DFT results

MgCd4S2Se3 (R3m) by AM05 → theoretical lowest direct band-gap energy E_dir 0.799 eV
In4Al2AsPSb4 (C2), at a pressure of 3 GPa by SevenNet-l3i5 (machine-learned potential) → mean atomic volume 30 Å3/atom